dimolybdenum carbide (space group Pbcn, orthorhombic), lithium-on-molybdenum substitution, Δμi ≤ 0 and vacancy E_f ≥ 0 as the only bounds on the rich limits, no limits from other compounds; PBEsol on r2SCAN geometries (remark: not checked against measurements); heat of solution of bulk lithium at the Mo-rich limit 0.91 eV; heat of solution of bulk lithium at the C-rich limit 0.61 eV
TaC (space group Fm-3m), Br migration by the interstitial mechanism, at rest Br takes a site of C and pushes that atom out; RPBE on rescaled r2SCAN geometries (remark: not checked against measurements; the small cell strains the interstitial, raising its energy; the small cell strains the saddle, raising its energy; a lower path may have been missed); migration barrier for 3D diffusion without ZPE correction 4.25 eV; 3D diffusion barrier with r2SCAN zero-point correction 4.25 eV
amorphous In-Ga-Zn-O (In:Ga:Zn = 10:1:1), O atom (of a hydroxyl; neighbours In at 2.14 Å (which has 5 O), In at 2.17 Å (6 O); H at 0.966 Å; 0.97 Å from the defect) at interstitial H (charge +1; as a hydroxyl; nearest metals In at 2.8 Å, Zn at 2.8 Å, In at 2.9 Å, Ga at 3.4 Å and In at 3.7 Å); HSE06 on r2SCAN geometries (remark: such values missed their lab check; a learned potential made the glass; includes a lasting rearrangement of the glass; the sign means little, as η is near 1); ¹⁷O NMR quadrupolar coupling parameter C_Q -7.11 MHz; EFG asymmetry parameter η 0.94
bare Co(0001), ordered monolayer of the alcohol C12H26O (R-OH → RO* + ½ H2, R = dodecyl); rev-vdW-DF2 (remark: not checked against measurements; a small difference, which magnifies errors); differential reaction energy per molecule from 3.81 to 4.76 molecules/nm² (negative = favorable) -1.8 eV; differential reaction energy per molecule from 4.76 to 5.44 molecules/nm² (negative = favorable) -0.6 eV